Within LDA, the (010) surface of SrBiO2Br (space group P21/m) (8.5 Å film) is found to have an ionization energy of 5.98 eV.
The (110) face of half-Heusler TiNiGe (space group F-43m) (11.9 Å thick) was studied in rVV10, where its ionization energy equals 4.39 eV.
The (100) face of CaC2-type BaO2 (20.8 Å thick) was studied in PBEsol, where its ionization energy equals 3.56 eV.
Within vdW-DF-cx, the (110) face of CdZnS2 (space group I-42d) (7.9 Å thick) is found to have an ionization energy of 5.93 eV.